Simulation summary

| formula | symmetry | system | theory | work function [eV] |
|---|---|---|---|---|
| GeHfNi(010) | Pnma | 3.8 Å thick film | r2SCAN | 4.38 |